DFT results

Crystal & System & Theory & Remark & Bader charge of the Ga atom [e] & Total Bader charge of the ligands [e] & Outward displacement of the Ga atom [Å] & Length of the Ga atom's shortest bond to the surface [Å] & Number of the Ga atom's remaining bonds to the surface \\
\hline
fluorine-passivated β-Ga₂O₃(010) with 11.6 fluorine atoms per nm² & top Ga atom (originally bonded to 3 F and 2 O) carrying 2 I (the surface has 2 F fewer), 1.37 nm² cell & r2SCAN+rVV10 & a state may be metastable; the surface is metastable, as it has a lower form & 1.56 & -0.53 & 0.13 & 1.83 & 2 \\
GaF₃ (01-12) facet at its site of sixfold coordination & top Ga atom (originally bonded to 6 F) carrying 2 CH3 (the surface has 2 F fewer), 2.01 nm² cell & r2SCAN+rVV10 & a state may be metastable & 1.74 & -0.54 & 1.12 & 1.88 & 3 \\
GaN(0001), with three F for every four top Ga atoms & top Ga atom (originally bonded to 3 N and 3 F) carrying 1 CH3 (the surface has 1 F fewer), 1.40 nm² cell & r2SCAN+rVV10 & the polar slab has an unscreened field & 1.52 & -0.31 & 0.11 & 2.00 & 3 \\